Calculated properties

According to rVV10, CaMnReO8 [Cm] has an excess enthalpy over a mechanical mixture of P-3m1 CaMn2O8 and P-3m1 CaRe2O8 of -1.726 meV atom⁻¹.